Computed values

When the reaction Hf(MeCp)2Me2 → Hf(MeCp)Me2* + MeCp* (Hf(MeCp)2Me2 = dimethylbis(methylcyclopentadienyl)hafnium) on Mo(110) (clean surface) (lateral cell area: 1.12 nm²) is calculated with RPBE//r2SCAN+rVV10 (remark: r2SCAN+rVV10 missed its lab check on barriers; a higher saddle may lie on the way; crowded by its periodic images; the saddle covers only part of the step; the saddle may be that of another motion), the transition-state energy (relative to the separated reactants) is 1.07 eV and the largest barrier from a minimum on the path itself is 0.21 eV.

We ran optB88-vdW//r2SCAN+rVV10 on the reaction Si-H* + Hf(NEtMe)4 → Si-NEtMe* + HfH(NEtMe)3 (Hf(NEtMe)4 = tetrakis(ethylmethylamido)hafnium) on Si(110) surface with each topmost Si atom capped by one hydrogen atom (lateral cell area: 1.25 nm²) (remark: r2SCAN+rVV10 missed its lab check on barriers; from a constrained structure, not a true saddle) and found that its transition-state energy (relative to the separated reactants) is 0.47 eV.

When the reaction SiH(NMe2)3 → Si(NMe2)3* + H* (SiH(NMe2)3 = tris(dimethylamino)silane) at a full inhibitor layer of butanethiol (bound by BuSH → C4H9S* + ½ H2; 5.7 per nm²) on bare Ru(0001) (1.57 nm² cell) is calculated with rev-vdW-DF2//r2SCAN+rVV10 (remark: not checked against measurements; from a constrained structure, not a true saddle; the inhibitors move aside, over an unknown barrier), the transition-state energy (relative to the separated reactants) is 5.74 eV and the activation barrier (from the adsorbed state) is 6.20 eV.

When the reaction O-H* + Hf(NMe2)4 → O-Hf(NMe2)3* + HNMe2 (Hf(NMe2)4 = tetrakis(dimethylamido)hafnium) at a full inhibitor layer of 3-hexyne (bound by hexyne + H* → C6H11*; 3.1 per nm²), less one molecule per cell, on TiN(111) + 1 ML O (next-layer N sites) + 1/3 ML H (on O) (lateral cell area: 1.62 nm²) is calculated with rev-vdW-DF2//r2SCAN+rVV10 (remark: not checked against measurements; from a constrained structure, not a true saddle), the transition-state energy (relative to the separated reactants) is 1.24 eV and the activation barrier (from the adsorbed state) is 1.78 eV.

We ran rev-vdW-DF2//r2SCAN+rVV10 on the reaction [C3H4F3S]* + HfCl4 → Cl* + [C3H4F3S]HfCl3 at a full inhibitor layer of CF3C2H4SH (bound by CF3C2H4SH → C3H4SF3* + ½ H2; 6.1 per nm²) on bare W(110) (1.48 nm² cell) (remark: not checked against measurements; a structure isn't fully relaxed; from a constrained structure, not a true saddle) and found that its transition-state energy (relative to the separated reactants) is 4.66 eV and its activation barrier (from the adsorbed state) is 4.92 eV.

We ran rev-vdW-DF2//r2SCAN+rVV10 on the reaction [C4H10O3P]* + Ru(tmm)(CO)3 → [C4H10O3P]Ru(tmm)(CO)2* + CO (Ru(tmm)(CO)3 = tricarbonyl(trimethylenemethane)ruthenium) at a full inhibitor layer of butylphosphonic acid (bound by BuPO3H2 → PC4H10O3* + ½ H2; 4.8 per nm²), less one molecule per cell, on bare Pt(111) (1.67 nm² cell) (remark: not checked against measurements; from a constrained structure, not a true saddle; the reference layer relaxed to a lower form) and found that its transition-state energy (relative to the separated reactants) is 1.27 eV and its activation barrier (from the adsorbed state) is 1.90 eV.

When the reaction MoCl5 → MoCl4* + Cl* at a full inhibitor layer of aniline (bound by aniline + OH* → C6H6N* + H2O; 4.6 per nm²) on (-111) facet of monoclinic HfO<sub>2</sub> bearing 2.3 terminal and 2.3 bridging hydroxyl (OH) groups per square nanometer (lateral cell area: 1.31 nm²) is calculated with rev-vdW-DF2//r2SCAN+rVV10 (remark: not checked against measurements; from a constrained structure, not a true saddle), the transition-state energy (relative to the separated reactants) is 5.62 eV, the activation barrier (from the adsorbed state) is 6.16 eV and the shift of the transition-state energy by the inhibitor (inhibited less uninhibited surface, each at its best site) is 8.09 eV.

We ran r2SCAN+rVV10 on the reaction Ge-H* + MoCl5 → Ge-MoCl4* + HCl at a full inhibitor layer of (dimethylamino)trimethylsilane (bound by SiMe3(NMe2) + H* → SiC3H9* + C2H7N; 3.3 per nm²), less one molecule per cell, on OH/H-terminated Si<sub>0.5</sub>Ge<sub>0.5</sub>(100) (Si-OH and Ge-H on every dimer, alternating from side to side along the row) (lateral cell area: 1.22 nm²) (remark: not checked against measurements; an electron may have moved between the precursor and the surface; from a constrained structure, not a true saddle; one random arrangement of the alloy) and found that its transition-state energy (relative to the separated reactants) is 0.67 eV, its activation barrier (from the adsorbed state) is 1.80 eV and its shift of the transition-state energy by the inhibitor (inhibited less uninhibited surface, each at its best site) is 1.49 eV.

We ran r2SCAN+rVV10 on the reaction O-[C5H10F3Si]* + MoCl5 → O-MoCl4* + [C5H10F3Si]Cl at a full inhibitor layer of (dimethylamino)dimethyl(3,3,3-trifluoropropyl)silane (bound by SiMe2(C2H4CF3)(NMe2) + H* → SiC5H10F3* + C2H7N; 2.1 per nm²), less one molecule per cell, on a-SiO<sub>2</sub> (4.1 OH/nm²) (lateral cell area: 1.45 nm²) (remark: not checked against measurements; one patch of a glass that a learned potential made; the slab has a lower form) and found that its transition-state energy (relative to the separated reactants) is 1.41 eV, its activation barrier (from the adsorbed state) is 2.30 eV, its reaction energy (from the separated reactants to the adsorbed products) is 0.27 eV and its reaction energy (from the separated reactants to the separated products) is 0.10 eV.

We ran optB88-vdW//r2SCAN+rVV10 on the reaction Ru(PhEt)* + H2 → Ru(H2)* + PhEt on amorphous MoO3 with 4.1 OH per nm² (a model of molybdenum's native oxide), carrying the product of Ru(PhEt)(Et-chd) → Ru(PhEt)* + Et-chd (lateral cell area: 1.46 nm²) (remark: not checked against measurements; a lower path may exist; from a constrained structure, not a true saddle; its electronic state is in doubt; one patch of a glass that a learned potential made; the precursor's own reaction is doubtful) and found that its transition-state energy (relative to the separated reactants) is 0.45 eV.

When the reaction [C2H3O2]* + Hf(OiPr)4 → OiPr* + [C2H3O2]Hf(OiPr)3* (Hf(OiPr)4 = tetraisopropoxohafnium) at a full inhibitor layer of acetic acid (bound by AcOH → C2H3O2* + ½ H2; 6.7 per nm²) on Cu(111) (clean surface) (lateral cell area: 1.48 nm²) is calculated with r2SCAN+rVV10 (remark: not checked against measurements; a lower path may exist), the transition-state energy (relative to the separated reactants) is 1.79 eV and the activation barrier (from the adsorbed state) is 2.61 eV.

When the reaction N-H* + Ru(EtCp)2 → N-Ru(EtCp)* + EtCpH (Ru(EtCp)2 = bis(ethylcyclopentadienyl)ruthenium) at a full inhibitor layer of phenol (bound by phenol → C6H5O* + H*; 1.7 per nm²) on a-Si<sub>3</sub>N<sub>4</sub> with an areal density of 4.3 per nm² for NH<sub>2</sub> and 4.3 per nm² for NH (lateral cell area: 1.16 nm²) is calculated with optB88-vdW//r2SCAN+rVV10 (remark: not checked against measurements; its edge-sharing tetrahedra may be unusually reactive; one patch of a glass that a learned potential made; the slab has a lower form), the transition-state energy (relative to the separated reactants) is 1.30 eV, the activation barrier (from the adsorbed state) is 2.62 eV, the shift of the transition-state energy by the inhibitor (inhibited less uninhibited surface, each at its best site) is 0.01 eV, the reaction energy (from the separated reactants to the adsorbed products) is 0.49 eV and the reaction energy (from the separated reactants to the separated products) is 1.55 eV.

When the reaction MoO2Cl2 → MoO2Cl* + Cl* at a full inhibitor layer of aniline (bound by aniline → C6H6N* + ½ H2; 3.9 per nm²) on distorted cubic TaN(100), bare (lateral cell area: 1.54 nm²) is calculated with rev-vdW-DF2//r2SCAN+rVV10 (remark: not checked against measurements; a surface atom is drawn up, over an unknown barrier; from a constrained structure, not a true saddle; its electronic state is in doubt; the ideal slab's distortion is peculiar to this cell; the top may be a constrained point on the way into the layer), the transition-state energy (relative to the separated reactants) is -0.31 eV and the shift of the transition-state energy by the inhibitor (inhibited less uninhibited surface, each at its best site) is 4.60 eV.

When the reaction O-[C3H9Si]* + WOCl4 → O-WOCl3* + [C3H9Si]Cl at a full inhibitor layer of (dimethylamino)trimethylsilane (bound by SiMe3(NMe2) + H* → SiC3H9* + C2H7N; 2.7 per nm²), less one molecule per cell, on a-Al<sub>2</sub>O<sub>3</sub> (7.2 OH/nm²) (lateral cell area: 1.11 nm²) is calculated with optB88-vdW//r2SCAN+rVV10 (remark: not checked against measurements; one patch of a glass that a learned potential made; the slab has a lower form), the transition-state energy (relative to the separated reactants) is -0.12 eV, the activation barrier (from the adsorbed state) is 1.32 eV, the reaction energy (from the separated reactants to the adsorbed products) is -1.49 eV and the reaction energy (from the separated reactants to the separated products) is -0.74 eV.

We ran r2SCAN+rVV10 on the reaction O-[C5H13O2Si]* + MoO2Cl2 → O-MoO2Cl* + [C5H13O2Si]Cl at a full inhibitor layer of trimethoxy(propyl)silane (bound by Si(nPr)(OMe)3 + H* → SiC5H13O2* + CH4O; 2.0 per nm²) on amorphous WO3 with 4.1 OH per nm² (a model of tungsten's native oxide) (1.46 nm² cell) (remark: not checked against measurements; an unconfirmed saddle; one patch of a glass that a learned potential made) and found that its transition-state energy (relative to the separated reactants) is 0.96 eV and its activation barrier (from the adsorbed state) is 1.68 eV.

When the reaction O-H* + TiCl4 → O-TiCl3* + HCl at a full inhibitor layer of acetylacetone (enol) (bound by Hacac + OH* → C5H7O2* + H2O; 2.0 per nm²), less one molecule per cell, on amorphous TiO2 with 4.1 OH per nm² (1.46 nm² cell) is calculated with ωB97M-V//r2SCAN+rVV10 (remark: not checked against measurements; one patch of a glass that a learned potential made), the transition-state energy (relative to the separated reactants) is -0.31 eV, the activation barrier (from the adsorbed state) is 0.69 eV, the shift of the transition-state energy by the inhibitor (inhibited less uninhibited surface, each at its best site) is 0.67 eV, the reaction energy (from the separated reactants to the adsorbed products) is -0.88 eV and the reaction energy (from the separated reactants to the separated products) is -0.57 eV.

We ran ωB97M-V//r2SCAN+rVV10 on the reaction O-H* + HfCl4 → O-HfCl3* + HCl at a full inhibitor layer of butanethiol (bound by BuSH + OH* → C4H9S* + H2O; 5.5 per nm²), less one molecule per cell, on hydroxylated wurtzite ZnO(0001), with 5.6 bridging OH per nm² (1.44 nm² cell) (remark: not checked against measurements; from a constrained structure, not a true saddle; the polar slab has an unscreened field; the top may be a constrained point on the way into the layer) and found that its transition-state energy (relative to the separated reactants) is -0.45 eV and its shift of the transition-state energy by the inhibitor (inhibited less uninhibited surface, each at its best site) is 2.46 eV.

When the reaction [C2H5O]* + Ru(tmm)(CO)3 → [C2H5O]Ru(tmm)(CO)2* + CO (Ru(tmm)(CO)3 = tricarbonyl(trimethylenemethane)ruthenium) at a full inhibitor layer of ethanol (bound by EtOH + OH* → C2H5O* + H2O; 4.5 per nm²) on hydroxylated ZrO<sub>2</sub>(-111) in the monoclinic phase, with 4.5 bridging OH/nm² (lateral cell area: 1.33 nm²) is calculated with HSE06-D3(BJ)//r2SCAN+rVV10 (remark: not checked against measurements; an unconfirmed saddle), the transition-state energy (relative to the separated reactants) is 1.69 eV and the activation barrier (from the adsorbed state) is 2.26 eV.